We ran PET-OMAD-S (machine-learned potential) on CsKAgBiI₄Br₂ [No. 119] (remark: doubtful: the cell and its end members may not have kept one structure) and found that its CsKAgBiBr₆–CsKAgBiI₆ mixing energy (F4̄3m endmembers as reference) is 2.297 meV per atom.
We ran PBEsol on CsKAgBiI₅Br [No. 44] (remark: doubtful: the cell and its end members may not have kept one structure) and found that its CsKAgBiBr₆–CsKAgBiI₆ mixing energy (F4̄3m endmembers as reference) is 3.392 meV per atom.